First-principles data

Task: estimate the r2SCAN, from the Fermi surface result for Ni11P5 (space group P1).
Answer: ⟨ω<sub>p</sub>⟩ 2.57 eV

Task: estimate the r2SCAN, from the Fermi surface result for BaGaSn (space group P6<sub>3</sub>mc).
Answer: ⟨ω<sub>p</sub>⟩ 3.10 eV

Task: estimate the r2SCAN+rVV10, from the Fermi surface result for Sr<sub>3</sub>Ge<sub>2</sub>N<sub>2</sub> (space group P2<sub>1</sub>/m).
Answer: ⟨ω<sub>p</sub>⟩ 2.31 eV

Q: What does r2SCAN, from the Fermi surface give for Mg<sub>3</sub>Co<sub>2</sub>Ge<sub>3</sub> (space group Cmcm)?
A: The ⟨ω<sub>p</sub>⟩ is 3.35 eV.

Task: estimate the r2SCAN+rVV10, from the Fermi surface result for Cs<sub>6</sub>InPb<sub>8</sub> (space group R-3).
Answer: ⟨ω<sub>p</sub>⟩ 2.24 eV

Q: What does PBE, from the Fermi surface give for Li<sub>2</sub>GaGe (space group Fm-3m)?
A: The ⟨ω<sub>p</sub>⟩ is 7.92 eV.

Q: What does r2SCAN+rVV10, from the Fermi surface give for NiPdAs<sub>4</sub> (space group P2<sub>1</sub>/c)?
A: The ⟨ω<sub>p</sub>⟩ is 2.20 eV.

Task: estimate the r2SCAN+rVV10, from the Fermi surface result for Nb<sub>3</sub>Te<sub>4</sub> (space group P6<sub>3</sub>/m).
Answer: ⟨ω<sub>p</sub>⟩ 1.61 eV

Task: estimate the r2SCAN, from the Fermi surface result for ZrTaB<sub>4</sub> (space group P6/mmm).
Answer: ⟨ω<sub>p</sub>⟩ 7.38 eV

Q: What does r2SCAN, from the Fermi surface give for NbV2 (space group P63/mmc)?
A: The ⟨ω<sub>p</sub>⟩ is 2.42 eV.

Task: estimate the r2SCAN, from the Fermi surface result for Li<sub>5</sub>Pb (space group P-3m1).
Answer: ⟨ω<sub>p</sub>⟩ 4.57 eV

Q: What does r2SCAN, from the Fermi surface give for YSi<sub>3</sub> (space group I4/mmm)?
A: The ⟨ω<sub>p</sub>⟩ is 4.14 eV.

Task: estimate the r2SCAN+rVV10, from the Fermi surface result for Y<sub>4</sub>Ru<sub>3</sub>Cl<sub>2</sub> (space group I4/mmm).
Answer: ⟨ω<sub>p</sub>⟩ 3.38 eV

Q: What does r2SCAN, from the Fermi surface give for Cr3Zn2C (space group P4132)?
A: The ⟨ω<sub>p</sub>⟩ is 1.74 eV.

Q: What does r2SCAN, from the Fermi surface give for Ca2Cu2I (space group P63/mmc)?
A: The ⟨ω<sub>p</sub>⟩ is 3.89 eV.

Q: What does r2SCAN, from the Fermi surface give for K<sub>4</sub>Au<sub>7</sub>Ge<sub>2</sub> (space group R-3m)?
A: The ⟨ω<sub>p</sub>⟩ is 2.58 eV.